Simulation summary

Within r²SCAN+D3(BJ), the (10-10) surface of SiC (P63/mmc) (12.4 Å film) (remark: doubtful: it includes the strain energy of another functional's geometry) is found to have a surface energy of 3.7 J/m². Measurements on SiC (hexagonal, P63mc) find a mean surface energy of 3 J/m².